A Si atom (bonded to 1 H at 1.48 Å and 4 O at 1.69 to 1.81 Å; bonded to the added H; 2.6 Å into the amorphous SiO2 from the interface) at interstitial H (charge -1; 3.8 Å into the amorphous SiO2 from the interface) in a stack of Si(001)–SiO₂ interface model 2 was studied in r²SCAN ΔSCF on HSE06 geometries (remark: atoms' shifts narrowly missed their lab check; one small model of the interface; the frozen core made Si's shifts 12% too large in test molecules), where its Si 2p core-level shift (CLS) referenced to the same atom in the defect-free cell equals -2.09 eV.